DFT results

DFT-r2SCAN run on MgAuZn2 in Cmcm finished: width of hyperbolic range = 0.00 eV, mean interband ε2 from 800 to 2500 nm = 49
r2SCAN+rVV10 run on C18H16N2S4 in P21/c finished: energy above hull = 171 meV/atom, cohesive energy = 4.95 eV/atom, density = 1.58 g/cm³
DFT-r2SCAN run on In4PtPd3Ba2 in P-4m2 finished: states at Fermi level with spin-orbit coupling = 0.54 per eV per atom
r2SCAN+U run on PuCa3Na2O6 in C2/m finished: volume = 13.7 Å³/atom
DFT-r2SCAN run on La3O7P in C2/m finished: electrons per atom (filled shells, O 2p) = 4.8, band centre from the valence band top (filled shells, O 2p) = -1.83 eV
DFT-r2SCAN run on VBaTlO4 in Pnma finished: bulk modulus = 53 GPa
r2SCAN+rVV10 run on Ba6Sb3O2 in I4/mmm finished: unscreened plasma energy of free electrons = 1.56 eV, least unscreened plasma energy over polarisations = 0.25 eV, lowest plasmon = 0.98 eV, width of clear window above plasmon = 0.87 eV, sunlight absorbed by an opaque piece = 76 %, daylight through a 10 nm film = 67 %
DFT-r2SCAN run on Al2FeCr3 in P4mm finished: interband ε2 (3 eV) = 19, interband ε2 (5 eV) = 9.5